According to binary-encounter-Bethe (BEB) theory on Hartree-Fock orbitals with an ωB97M-V threshold, gaseous AlH2(NiPr2) (name: (diisopropylamido)dihydridoaluminium) (remark: not checked against measurements) has a total electron-impact ionization cross section at 70 eV of 21.6 Å², a total electron-impact ionization cross section at 100 eV of 20.9 Å², a total electron-impact ionization cross section at 200 eV of 16.4 Å², a total electron-impact ionization cross section at 500 eV of 9.55 Å² and a total electron-impact ionization cross section at 1000 eV of 5.76 Å².